Simulation summary

## ZnTe (zinc telluride), Sn(Te) center, net charge -2 e
HSE06 hybrid DFT results
Sn self-force constant (same in all directions): 10.6 eV/Å²

## Si2CN4 in Aea2, Mo on Si's site
r2SCAN meta-GGA results
remark: the spin is unsure
m_loc(Mo), q = 0, PAW-sphere projection: 1.58 μ_B
m_loc(Mo), q = -1, PAW-sphere projection: 2.43 μ_B
m_loc(Mo), q = -3, PAW-sphere projection: 0.84 μ_B

## 4H-silicon carbide in P6₃mc, Cu(Si) center, substitutional site 2b, coordination number 4 with C ligands, mean bond length at the site 1.89 Å
HSE06 hybrid DFT results
remark: this method missed its lab check on levels
PL band width W(300 K) for hole capture by the -2 state: 0.37 eV

## O vacancy with added 2 H near the interface of SiO2 on Si(001) (model 3), distance from interface 1 into the Si: 0.3 Å
HISS results
remark: one site in one model; not checked against measurements
E(products) − E(reactants) for passivation by atom exchange with molecular H₂, with εF at silicon midgap: -0.62 eV

## monoclinic zirconium dioxide, Cl(O)–Oᵢ pair, charge +1, at a 3-fold site of O, C1 symmetry, local vibrational mode: the only one, mainly a stretch of O-O
HSE06 at r2SCAN's lattice results
remark: its lab check passed, but had no case like this
harmonic wavenumber: 981 1/cm

## amorphous In-Ga-Zn-O (In:Ga:Zn = 3:2:1), 36 In atoms, defect-free, melt-quenched sample 6
r2SCAN meta-GGA results
remark: such values missed their lab check, which had only other elements; a learned potential made the glass
average absolute nuclear quadrupole coupling constant C_Q of ¹¹⁵In across all sites: 188 MHz
mean absolute ¹¹⁵In C_Q of the 19 InO5 sites: 183 MHz
mean absolute ¹¹⁵In C_Q of the 16 InO6 sites: 194 MHz

## WSi2 in I4/mmm, W on Si's site paired with one Si vacancy
r2SCAN + transition-state theory with r2SCAN vibrations results
remark: this method missed its lab check on diffusion in compounds; a lower path may exist; uses lower magnetic states in which it wasn't relaxed
log₁₀ of the defect's own diffusivity parallel to c (cm²/s, not multiplied by defect concentration) at 300 °C: -32.0

## H interstitial in amorphous In-Ge-O (In:Ge = 5:1), 155-atom model no. 6
DD-PBE0 + transition-state theory with r2SCAN prefactors results
remark: a learned potential made the glass; the activation energy is too high, to judge by measurements on In-Ga-Zn oxides
log₁₀ Dq (cm² s⁻¹), q = +1, at 100 °C: -15.9
log₁₀ Dq (cm² s⁻¹), q = +1, at 200 °C: -12.8
log₁₀ Dq (cm² s⁻¹), q = +1, at 300 °C: -10.9
log₁₀ Dq (cm² s⁻¹), q = +1, at 400 °C: -9.7

## trimethylsilylated α-cristobalite SiO₂(101) (2.4 OSiMe3/nm², 2.4 OH/nm²), intact adsorbed AlHMe2, at a coverage of 0.61/nm²
r2SCAN on r2SCAN+rVV10 geometries results
remark: one of several forms of this termination
ΔE_vac (adsorbate-covered minus adsorbate-free surface): 0.27 eV

## anatase TiO2 in I41/amd, Al on Ti's site next to Y on Ti's site, charge -1, spin 1/2, about Cs symmetry, nucleus: Al with 6 O at 1.85 to 2.03 Å, part of the defect, 2.03 Å from the atom with the most spin
r2SCAN on HSE06 geometries results
remark: this charge is never the stable one; the isotropic part lacks core polarization
isotropic ²⁷Al HFCC: -13.2 MHz
²⁷Al dipolar hyperfine coupling b (A∥ = a_iso + 2b): 0.85 MHz

## bare Mo(110), surface Mo atom (bonded to 10 Mo, and to N of the adsorbate; 0.1 Å above the adsorbate-free surface's top heavy atom) beside intact adsorbed (3-aminopropyl)triethoxysilane, coverage 0.65 per nm²
RPBE ΔSCF on r2SCAN+rVV10 geometries results
remark: its lab check passed, but had no case like this
Mo 3d5/2 binding energy (referenced to the Fermi level, calibrated to one measured line): 227.75 eV
Mo 3d5/2 core-level shift with respect to the substrate line: -0.15 eV

## SOCl₂ adsorbed on H-terminated Si(111), with one H on each top Si atom, intact molecule, surface coverage 0.87 nm^-2
r2SCAN+rVV10 results
remark: at best metastable, as a reacted form is lower in r2SCAN+rVV10
Q_Bader(adsorbate), net: -0.04 e
VL shift upon adsorption: 0.40 eV

## arsenic vacancy near the interface between HfO₂ and In-terminated InAs(001), 8.1 Å deep in InAs, measured from interface 1 (upper cation-terminated (001) face of InAs against HfO₂), 4 In neighbours
TASK results
remark: one site in one model; the same calculation in HSE06 missed its lab check
effective Hubbard correlation energy U of the defect at charge +2: -0.66 eV
effective Hubbard correlation energy U of the defect at charge +1: 1.22 eV
effective Hubbard correlation energy U of the defect at charge 0: -0.25 eV
effective Hubbard correlation energy U of the defect at charge -1: 0.92 eV

## In-Zn-O in the amorphous phase (In:Zn at. ratio 1:2), Zn atom (bonded to 4 O; 3.93 Å from the defect) at interstitial H (charge -1; as a hydroxyl; nearest metals Zn at 2.2 Å, Zn at 2.2 Å, Zn at 2.6 Å, In at 2.7 Å and In at 2.9 Å)
LAK on r2SCAN geometries results
remark: such values missed their lab check; a learned potential made the glass; it may ionize in a larger cell; metals trap two of the electrons, and in HSE06 such forms are almost never as stable as charge +1
QCC C_Q for Zn-67: 17.7 MHz

## hydroxylated bixbyite In2O3(111), with 3.4 bridging OH per nm², surface In atom (bonded to 5 O; 1.5 Å below the adsorbate-free surface's top heavy atom) beside the adsorbed product of the step O-GaMe2* + H2O → O-GaMe(OH)* + CH4 (earlier: GaMe3 binds at O-H and loses Me as CH4), coverage 0.56 per nm²
HSE06 ΔSCF on r2SCAN+rVV10 geometries results
remark: its lab check passed, but had no case like this; its calibration, in a metal, may not carry over; the product may have lower forms
binding energy Eb of the indium 3d5/2 level with respect to the vacuum level of the surface without adsorbates (calibrated to one measured line): 448.81 eV

## the aqueous cleavage of the Si-C bond of SiF3-C6H5 (a cluster model of a low-k film, as made or after a plasma) by OH⁻, 3 further explicit waters, etchant at 1 mol/L, associative path
r2SCAN-D4/SMD//B3LYP-D4 results
remark: this method missed its lab check; the change with temperature is unreliable
log10 of the reaction rate per bond in 1/s from the Eyring equation at 80 °C with 1 M etchant: -4.1

## AlN (aluminum nitride), Ca(Al)–V(Al) pair, M_tot = 1 μ_B at q = -1, M_tot = 2 μ_B at q = -2, metastable state at q = -1
DD-r2SCAN results
remark: may be a broken-symmetry spin state; the pair isn't bound at some charges
(2−/−) defect level above the top of the valence band: 2.67 eV
(2−/−) defect level below the bottom of the conduction band: 3.98 eV

## Mg substituting for Hf at the 180° domain wall on (100) in ferroelectric orthorhombic (Pca2_1) HfO₂, unflipped tetragonal distortion, zero polar-layer shift across the wall, q = -2, defect at x = 0, y = 0, z = 0 of the nonpolar parent cell, areal density 1/(51 Å²) on the wall
PBEsol on r2SCAN+rVV10 geometries results
remark: not checked against measurements; uncorrected for its images' field, which can attract the wall
absolute difference in defect energy between the two domains: 0.005 eV

## ordered In₀.₅Al₀.₅P in P4̄m2, I(P) center
DD-RSH-CAM results
d_min(I–Al), q = +2: 2.80 Å
distance of the I atom from the lattice site, charge +2: 0.03 Å
d_min(I–Al), q = 0: 2.78 Å
distance of the I atom from the lattice site, charge 0: 0.26 Å

## GaN (gallium nitride), Ca(Ga)–Mg(Ga) pair, charge -1, spin 1/2, about Cs symmetry, nucleus: Ga with 4 N at 1.93 to 1.95 Å, 4.65 Å from the atom with the most spin, mean of 2 alike
PBEsol on HSE06 geometries results
⁶⁹Ga quadrupolar coupling constant CQ: -2.79 MHz
Voronoi atomic spin population ρ: 0.003 electrons

## the first intermediate in the aqueous cleavage of the Si-H bond of Si(SiH3)2F-H (a cluster model of silicon) by NH2O⁻, 3 further explicit waters, etchant at 1 mol/L, associative path; at this point: adduct
B3LYP-D4/C-PCM results
Si–H_LG distance (LG: leaving group): 1.490 Å
silicon–oxygen distance in the new bond: 1.830 Å
angle between the newly formed bond and the leaving-group bond: 88 degrees

## polar Pca2₁ Hf₀.₅Zr₀.₅O₂ with cation-site fractions of 6.25% Y and 3.12% W, zero external stress, random alloy modelled by one Zr₁₅Hf₁₄Y₂WO₆₄ SQS
r2SCAN+rVV10 results
average Z*_Born(Y): 4.02 e
average Z*_Born(Hf): 5.26 e
average Z*_Born(Zr): 5.34 e
average Z*_Born(W): 6.66 e
average Z*_Born(O): -2.63 e

## diffusion of the pair of substitutional Cl and a vacancy on Ru sites along the Σ5 (310)[001] symmetric tilt grain boundary in CsCl-type RuAl
r2SCAN meta-GGA results
remark: not checked against measurements
energy of the defect at the boundary minus that of the same defect in bulk RuAl: -2.46 eV

## substitutional Hf on an In site near the amorphous HfO₂/amorphous In₂O₃ interface, 1.6 Å deep in the a-In₂O₃ layer measured from interface 1, bonded to 6 O
HSE06 hybrid DFT results
remark: one site in one model
net spin moment of the cell at charge +1: 0.00 μ_B
closest-neighbor bond length of the Hf atom, to O, charge state +1: 2.004 Å
IAO charge of the Hf atom, charge state +1: 1.58 e

## clean rutile SnO₂(110), ordered monolayer of the sulfonic acid C8H18O3S (R-SO3H → RSO3* + H*, R = octyl, H* on a surface anion), grafting density 2.33 molecules/nm², 1 per simulation cell
BEEF-vdW on rev-vdW-DF2 geometries results
remark: this kind of calculation missed its lab check; sensitive to the slab's thickness; such changes were mostly too negative
ΔΦ (vacuum level shift, no band bending): -1.17 eV

## ZrSi₂ (zirconium disilicide) in Cmcm, Ge(Zr) center, chemical-potential range limited by precipitation of the pure elements or by vacancies forming spontaneously, without other compounds as competing phases
r2SCAN meta-GGA results
remark: not checked against measurements
heat of solution of bulk germanium at the Zr-rich limit: 4.24 eV
heat of solution of bulk germanium at the Si-rich limit: 2.66 eV

## Ta₂O₅ (amorphous, 4.7 surface OH per nm²), Cl atom (bonded to Hf, and to Ta of the surface) of intact adsorbed HfCl4, at a coverage of 0.79/nm²
r2SCAN+rVV10 results
remark: one small patch, and a learned potential made the glass; the surface is metastable, as it has a lower form
Cl-Hf bond distance: 2.56 Å
d(Cl–Ta_surf): 2.62 Å
height z (z = 0 at the top heavy atom of the adsorbate-free surface): -0.8 Å

## AbC CbA-derived SnSSe/ZrS₂ bilayer with the upper SnSSe layer translated by 5/6 of the long diagonal, Se-Sn-S from the bottom, sites lettered from the bottom, anions upper-case, strained to a shared lattice, AbC AcB at 1/3
r2SCAN+rVV10 results
remark: not checked against measurements
E − E(AbC AcB): 46.99 meV per unit cell
interlayer separation measured between the facing planes of atoms: 3.448 Å
electrostatic potential difference (vacuum above minus vacuum below): -232.3 mV

## Al(CH₃)₃* → Al(CH₃)₂* + CH₃* on Br-precovered, Al-terminated Al₃Ta(110) (7.2 Br/nm²), supercell area of 1.4 nm²
rev-vdW-DF2 results
remark: this method missed its lab check on clean surfaces' barriers; the layer has a lower arrangement that the search missed; the surface itself rearranges; counts from the reactant's rearranged layer; may include a further rebuilding of the surface; it binds differently on the clean surface; the clean surface's value is doubtful
ΔETS relative to the clean surface (gas-phase reference for both): 0.79 eV

## amorphous phase of InGaZnO₄ (270 K/ps quench), O atom (neighbours Ga at 1.84 Å (which has 4 O), Zn at 1.97 Å (4 O), In at 2.08 Å (3 O); 2.93 Å from the defect) at an O vacancy with one H 3.5 Å away (charge -1; as H on metal; the missing O was bonded to 1 In and 3 Zn; the metals nearest to the vacant site are In at 1.6 Å, In at 1.8 Å, Zn at 2.0 Å, Zn at 3.6 Å and In at 3.9 Å)
LAK ΔSCF on r2SCAN geometries results
remark: not checked against measurements; a learned potential made the glass; metals trap two of the electrons, and in HSE06 such forms are almost never as stable as charge +1; includes a lasting rearrangement of the glass; without the cell's charged background, about 0.2 eV higher per unit of positive charge
O 1s core-level binding energy shift relative to the O average in the defect-free film: 0.66 eV

## aqueous reaction GeF₃-OSi(OH)₃ + F⁻ (Ge–O cleavage, Ge silicate cluster model), associative pathway, 3 additional explicit waters, etchant concentration 1 mol/L
r2SCAN-D4/SMD//B3LYP-D4 results
remark: this method missed its lab check
Gibbs free energy of the fourth transition state (Ge-O bond cleavage) relative to the separated reactants at 25 °C: -63.6 kJ/mol
free energy of the product complex with respect to the isolated reactants at 25 °C: -93.6 kJ/mol

## Re (rhenium) in P6₃/mmc, vacancy-assisted Rh migration, Re-site substitutional–vacancy pair, vacancy also on the Re site
RPBE on r2SCAN geometries results
remark: the same calculation in r2SCAN missed its lab check on differences between solutes
activation energy of diffusion with equilibrium vacancies: 5.00 eV
extrinsic diffusion activation energy (fixed vacancy concentration): 1.87 eV